First-principles data

crystal  space group  system  theory  remark  surface formation energy [J/m^2]
MgIr2In(110) surface  #225  t_film = 8.9 Å  DFT-r2SCAN  -  1.82
BaCoAuP(100) surface  #129  t_film = 5.7 Å  BEEF-vdW  doubtful: it includes the strain energy of another functional's geometry  0.83
Pt2Pd8Bi(100) surface  #12  t_film = 20.7 Å  DFT-PBEsol  -  2.24
Rh5Ge2Si(100) surface  #55  t_film = 8.1 Å  r2SCAN+D3(BJ)  -  2.17